TaPtAl(110) slab [#216], 6.4 Å thick film
functional: DFT-HSE06
electron work function: 4.49 eV

In2PAs(11-20) slab [#187], 9.7 Å thick film
functional: PBEsol+D3(BJ)
electron work function: 5.09 eV

Ag2Cu5(001) slab [#139], 11.9 Å thick film
functional: DFT-HSE06
electron work function: 4.17 eV

Ba2SrMg(110) slab [#99], 9.0 Å thick film
functional: BEEF-vdW
electron work function: 2.64 eV

ScRhPtIn [I-4m2], (100) surface, 12.8 Å film
functional: DFT-PBEsol
electron work function: 4.07 eV

RhPt4Al5(110) slab [#83], 19.1 Å thick film
functional: DFT-HSE06
electron work function: 4.44 eV

ZrMnGe, (001) surface slab, thickness: approx. 14 Å, indexing: ordered cell
functional: SOGGA
electron work function: 3.34 eV

RuCo2PtAl4, (11-20) surface slab, approx. thickness: 8 Å, orientation: {110} (parent cubic basis), substitution: Ga for outermost Al
functional: DFT-HSE06
electron work function: 4.80 eV